Calculated properties

When O₂Si (P3₁21) (low-quartz structure, uniaxial strain ⊥ (112̄0), laterally clamped) is calculated with DFT-r2SCAN, the d(Si–O) of the most stretched bond at tensile strain ε = 33.8% is 2.269 Å, the d(Si–O) of the most stretched bond at tensile strain ε = 34.5% is 2.352 Å and the d(Si–O) of the most stretched bond at tensile strain ε = 36% is 2.506 Å.